Q: What does binary-encounter-Bethe (BEB) theory on Hartree-Fock orbitals with an ωB97M-V threshold give for gaseous AlH2(OH) (name: dihydrido(hydroxo)aluminium) (remark: not checked against measurements)?
A: The Maxwellian-averaged ionization rate coefficient at an electron temperature of 2 eV is 1e-16 m³/s, the Maxwellian-averaged ionization rate coefficient at an electron temperature of 3 eV is 9.7e-16 m³/s, the Maxwellian-averaged ionization rate coefficient at an electron temperature of 5 eV is 7e-15 m³/s and the Maxwellian-averaged ionization rate coefficient at an electron temperature of 10 eV is 3.8e-14 m³/s.

Q: What does DFT (r2SCAN) give for copper interstitial in amorphous In2O3 (in the +2 charge state, mean over the most stable site of each cell) (remark: this method missed its lab check; a learned potential made the glass)?
A: The separation of the copper atom from its closest neighbor is 1.92 Å.

Q: What does DFT (PBEsol) give for polar orthorhombic (Pca21) Hf0.5Zr0.5O2 with Y on 12.5% of the cation sites and compensating vacancies on 3.12% of the O sites ((001) layer biaxially strained by +2%, one Hf14Zr14Y4O62 quasirandom cell, no configurational averaging) (remark: not checked against measurements)?
A: The mean static relative permittivity at constant strain is 27.1, the κ along the surface normal of the film (static, fixed strain) is 29.4, the mean high-frequency relative permittivity is 5.12, the εaa(0) at fixed strain, a being the long axis is 22.6, the ε22^S (static) is 29.3 and the static relative permittivity εr along the polar c-axis at constant strain is 29.4.

Task: estimate the hybrid DFT (HSE06) result for P on S's site in 2H-WS2 (P63/mmc) (remark: not checked against measurements).
Answer: highest stable defect charge state 0.00 e and lowest thermodynamically stable charge state -1 e

Task: estimate the HSE06 on r²SCAN+rVV10 geometries result for the 180° domain wall on (10-10) in wurtzite AlN (the zigzag inversion boundary IDB*, at +2% biaxial strain across the polar axis) (remark: not checked against measurements).
Answer: domain wall energy per unit area 224.7 mJ/m² and domain-wall sideways-motion barrier per unit area (entire wall advancing one step) 426.6 mJ/m²

Q: What does RPBE give for Si-site Sb at the commensurate B20 CoSi(001)/TiN(111) heterointerface, Ti-terminated on the TiN side (one solute atom per 1.15 nm², with TiN strained 1.5% and -2.4% to fit a 6:15 surface-cell match at 0° rotation) (remark: the same calculation in r2SCAN missed its lab check; an idealized interface, with no sites tried inside the TiN; the interface was relaxed in a higher electronic state; the conductor would break within itself first)?
A: The free-surface minus interface segregation energy per solute atom (Rice-Wang, negative = embrittling), with the solute on the TiN fracture surface is -1.06 eV.

Task: estimate the HSE06 on r²SCAN geometries result for an O atom (bonded to 2 Ga and 1 Zn at 1.83 to 2.01 Å) in low-density amorphous InGaZnO4 (5.53 g/cm³) (quenched structure 1, no defects) (remark: such values missed their lab check; a learned potential made the glass).
Answer: electric quadrupole coupling constant C_Q of the O-17 nucleus 5.57 MHz

Q: What does hybrid DFT (HSE06) give for monoclinic P21/c ZrO2 with 6.25% cation-site Mn doping and 3.12% of O sites vacant for charge compensation (zero pressure, one Zr30Mn2O62 SQS) (remark: not checked against measurements)?
A: The mean high-frequency relative permittivity is 4.44.